First-principles data

At the optB88-vdW//r2SCAN+rVV10 level, the reaction MoOCl4 → MoOCl3* + Cl* at a full inhibitor layer of butanethiol (bound by BuSH → C4H9S* + ½ H2; 5.9 per nm²), less one molecule per cell, on bare Mo(110) (1.54 nm² cell) (remark: not checked against measurements; an unconfirmed saddle; the inhibitors move aside, over an unknown barrier) shows a transition-state energy (relative to the separated reactants) of -4.41 eV. According to transition-state theory on PBEsol, a single Rh adatom on Rh(111) with 25% of the surface-layer atoms replaced by Ir (remark: not checked against measurements; the added element's arrangement is assumed) has a rate per path of hopping in the easiest direction (25 °C) of 130000 s⁻¹, a rate per path of hopping in the easiest direction (100 °C) of 3.6e+06 s⁻¹, a rate per path of hopping in the easiest direction (250 °C) of 1.7e+08 s⁻¹ and a rate per path of hopping in the easiest direction (400 °C) of 1.4e+09 s⁻¹. According to RPBE//rev-vdW-DF2, NH2N adsorbed on Cu(111) (remark: the same calculation in rev-vdW-DF2 missed its lab check) has a formation energy (against NH3(g) and H2(g)) of 2.92 eV. According to r2SCAN + T-matrix and Boltzmann transport, Zn-site Mo (Mo_Zn) in wurtzite zinc(II) oxide (charge state +4, free-carrier scattering neglected, defect concentration 1 × 10²⁰ cm⁻³, directionally averaged) (remark: this method missed its lab check on dopants that give free carriers; the defect's scattering is probably a little low; the change in the bonds probably reaches beyond the atoms calculated; rough, as a distortion around the defect is nearly unstable) has a lattice thermal conductivity at 200 K of 23.0 W/(m K), a lattice thermal conductivity at 400 K of 14.3 W/(m K) and a lattice thermal conductivity at 600 K of 10.4 W/(m K). According to HSE06//r2SCAN+rVV10, the reaction HBr(g) → HBr(surface, split or whole) on previously adsorbate-free (10-10) face of AlN loaded with 1.1 HBr per square nanometer (periodic surface cell, 0.93 nm² in area) (remark: not checked against measurements) has a mean reaction energy (from zero up to this coverage) of -3.28 eV. According to PBE0-D3(BJ), gaseous [Mg(CF3)2]2 (remark: a species has a lower, rearranged form) has a dipole moment of 0.08 D, a HOMO energy of -8.08 eV, a calculated HOMO-LUMO gap of 6.55 eV, a zero-point energy of 136.7 kJ/mol, a standard entropy at 298 K of 638 J/(mol K) and a harmonic wavenumber of the strongest infrared band of 1020 cm-1. According to HISS, P on O's site in monoclinic HfO2 in P21/c (on the O site with 4 Hf neighbours at a mean 2.20 Å, net spin 0 μB at charge +3 and 1 μB at charge +2, in a metastable form at charge +2) (remark: it has rearranged away from the named sites; one charge is never the lowest (negative U); the host also self-traps holes; such values missed their lab check) has an emission width at 0 K (hole capture at charge +2) of 0.53 eV. According to HSE06 (partly with r2SCAN force constants) + T-matrix and Boltzmann transport, C-site Ge (Ge_C) in 3C-carborundum (zero net charge) (remark: the same calculation in r2SCAN missed its lab check; may not be converged in the phonon mesh) has a threshold defect concentration (lowering the lattice thermal conductivity at 300 K by 10%) of 2.2e+18 cm⁻³ and a threshold defect concentration (lowering the lattice thermal conductivity at 300 K by 50%) of 5.6e+19 cm⁻³. According to PBE0-D3(BJ), the gas-phase reaction Rh(allyl)(C2H4)2 + NH3 → Rh(NH2)(C2H4)2 + propene has a magnitude of the transition state's imaginary frequency of 1090 cm-1, a N-H distance in the transition state (breaking bond) of 1.438 Å, a Rh-C distance in the transition state (breaking bond) of 3.480 Å, a C-H distance in the transition state (forming bond) of 1.284 Å and a Rh-N distance in the transition state (forming bond) of 2.039 Å. According to optB88-vdW//rev-vdW-DF2, Al(N(CH3)2)2(Me-amd) adsorbed on Al-terminated θ-CuAl2(001) (Me-amd: N,N'-dimethylacetamidinate) (remark: the same calculation in rev-vdW-DF2 missed its lab check) has an adsorption energy (negative if bound) of -2.68 eV and a formation energy (against Al(s), CH4(g), NH3(g) and H2(g)) of 3.63 eV. At the LAK level, the niobium boride Nb5B6 in Cmmm, No. 65 (r2SCAN-relaxed structure, a < c < b) shows a ballistic conductance per area (across the (111) plane) of 0.584 ×10¹⁵ S/m². At the r2SCAN with HSE06 band edges + a hydrogenic model with r2SCAN's band mass level, B-site Sn (Sn_B) in c-boron monoarsenide (best-case growth conditions for incorporation, μ_Sn = -0.16 eV and μ_B = -0.24 eV with the elemental standard states as zero) (remark: not converged with the cell's size; not checked against measurements) shows a formation energy with Fermi level at valence band top (charge 0) of 4.56 eV.